Compound, Space group, Case, Theory, Remark, Result
Co4ZnPb, P-6m2, -, PET-OMat-S (machine-learned potential), without LO-TO splitting, top optical phonon 253 cm-1
Na2TeO, P31m, -, PBE, -, energy of formation -0.92 eV/atom
Al2SbBr, Cm, -, PET-OMAD-S+D3(BJ) (machine-learned potential), without LO-TO splitting, top optical phonon 375 cm-1
Cu2CdSnO4, P312, +3% equibiaxial strain in (10-10), MACE-MPA-0 (machine-learned potential), -, "energy relative to the unstrained cell 15.85 meV/atom; mean in-plane stress, positive in tension 5.671 GPa"